DFT results

gaseous Ge(allyl)Me3, name: (allyl)trimethylgermane; B2GP-PLYP-D3(BJ)//ωB97X-D3(BJ) (remark: not checked against measurements); ionization energy without geometry relaxation 8.72 eV; AIE 7.95 eV
amorphous mixed oxide of indium, gallium and zinc in the atomic proportions 1:1:2, O atom (bonded to 2 In and 2 Zn; 3.97 Å from the defect) at an O vacancy (charge 0; the missing O was bonded to 2 Ga and 1 Zn; nearest metals Ga at 1.4 Å, Ga at 1.4 Å, Zn at 2.1 Å, In at 3.1 Å and Zn at 3.2 Å); HSE06 on r²SCAN geometries (remark: such values missed their lab check; a learned potential made the glass); ¹⁷O C_Q -2.03 MHz
CO adsorbed on Ru(10-15), supercell area of 1.35 nm²; r²SCAN+rVV10//rev-vdW-DF2 (remark: the surface itself rearranges); E_ads per adsorbate at 16.2 nm⁻² (average, negative = bound) -1.58 eV
α-cristobalite SiO2(101) surface with 4.9 single silanol groups per nm², O atom (in C6H21HfN3O4Ta; bonded to H and Ta; donating an H bond to O; one of 3 alike) of the adsorbed product of the step Ta-O-H* + Hf(NMe2)4 → Ta-O-Hf(NMe2)3* + HNMe2 (earlier: TaCl5 binds at O-H and loses Cl as HCl, then H2O replaces the grafted group's Cl with OH, releasing HCl (four times)), surface concentration Γ = 0.61 nm⁻²; HSE06 ΔSCF on r²SCAN+rVV10 geometries (remark: not checked against measurements; the product may have lower forms); ΔE_B(O 1s) relative to O bound to 2 H in H2O(g) -3.12 eV
Ti-site Sn in amorphous TiN, mean of the per-site values; RPBE on r²SCAN geometries (remark: not checked against measurements; a learned potential made the glass); E_sub with μ_Sn and μ_Ti set to the bulk elements 4.63 eV
the gas-phase dissociative electron attachment e⁻ + Pt(CO)2(PH3) → Pt(CO)(PH3)⁻ + CO; B2GP-PLYP-D3(BJ)//ωB97X-D3(BJ) (remark: not checked against measurements); thermodynamic threshold (T = 0 K) 0.95 eV
MoO2Cl2 adsorbate on a clean GaN(10-10) substrate, molecularly adsorbed at 1.01 per nm²; r²SCAN+rVV10 (remark: not checked against measurements; partly dissociated, with a bond stretched by over 18%; at best metastable, as a reacted form is lower in r2SCAN+rVV10); ΔE_ads (negative means binding) -3.07 eV
amorphous Ta2O5 with 4.7 OH/nm², reaction O-H* + Mo(PhEt)2 → O-Mo(PhEt)(PhEt·H)* (Mo(PhEt)2 = bis(ethylbenzene)molybdenum), 1.27 nm² slab cell, gas phase at 10 Pa; transition-state theory on rev-vdW-DF2//r²SCAN+rVV10 (remark: this method missed its lab check on sticking probabilities; a lower path may exist; crowded by its periodic images; one patch of a glass that a learned potential made; the path runs on past a lower product; the slab has a lower form); log10 k_r (reverse reaction, k_r in s⁻¹) at 250 °C 7.1
SiHF3(a) → SiHF2(a) + F(a) on the Ir(211) facet; r²SCAN+rVV10//rev-vdW-DF2 (remark: the same calculation in rev-vdW-DF2 missed its lab check; it probably has a faster way to split; DFT didn't follow the whole path); activation energy from the adsorbed reactant 0.67 eV; energy of the activated complex relative to the reactant in the gas phase 0.27 eV
polar Pca2₁ phase of HfO2 with 6.25 cat.% Ti, zero stress, single Hf30Ti2O64 SQS, homogeneous polarization switching via Pbcm, O ions crossing the cation planes; r²SCAN+rVV10; volume per cation site (TS) 32.05 Å3; theoretical E_g (at the transition state) 3.54 eV
shorted capacitor of wurtzite Al0.67Sc0.33N (0001) on Ti-ended TiN(111) and under Al(111), 8 cation planes thick, ordered alloy with zigzag chains of the rarer cation, rock-salt TiN and fcc Al strained to fit the film, abrupt single-domain model, at the bottom electrode; r²SCAN+rVV10 (remark: this method missed its lab check; the bottom electrode is strained by up to 5.6%; an electrode reconstructed; includes any change in the interface's bonding); ferroelectric modulation of the electron barrier height (polarisation away from minus towards the electrode) -1.20 eV; ferroelectric modulation of the electron barrier height after scaling to a thick film (polarisation away from minus towards the electrode) -1.15 eV; eff. screening length -0.048 Å
Zr3Ga5 (Cmcm), r2SCAN structure, axes b < a < c; r²SCAN + SOC; ballistic conductance per unit area across the (111) plane 0.320 ×10¹⁵ S/m²
underdense amorphous InGaZnO4 of density 5.24 g/cm³, Ga atom (bonded to 4 O; 3.95 Å from the defect) at interstitial H (charge +1; as a hydroxyl; nearest metals Zn at 2.4 Å, In at 2.6 Å, In at 2.9 Å, In at 3.1 Å and Ga at 3.2 Å); HSE06 on r²SCAN geometries (remark: such values missed their lab check; a learned potential made the glass); quadrupole interaction constant C_Q of the ⁷¹Ga nucleus 19.6 MHz
F on O's site in amorphous In-Ga-Zn oxide (In:Ga:Zn = 3:1:2), at an O site originally bonded to Zn at 1.94 Å, Ga at 1.95 Å, Zn at 2.06 Å, In at 2.24 Å, Fermi level at the conduction band minimum, against ½F2 and ½O2; HISS (remark: a learned potential made the glass; not checked against measurements; one site in one model; may include the glass's own relaxation; includes a lasting rearrangement of the glass); ΔE_f (charge -1) 2.14 eV
one Ag-for-Si substitution 3.1 Å deep in PtSi(011) with Si termination, axes chosen so that b < a < c; RPBE on rescaled rev-vdW-DF2 geometries (remark: the same calculation in rev-vdW-DF2 missed its lab check on pure metals); formation energy of substitutional Ag on the Si site (referenced to the elemental solids) 1.31 eV; E_seg (vs. equivalent site 5.1 Å deep, negative when this site is preferred) 0.11 eV
acetylacetone (enol) adsorbed on Ge(100)-(2×1), with one OH and one H on each dimer, and every OH on the same side of the row, molecularly adsorbed at 0.78 per nm²; r²SCAN+rVV10 (remark: not checked against measurements); ΔE_ads (negative means binding) -0.70 eV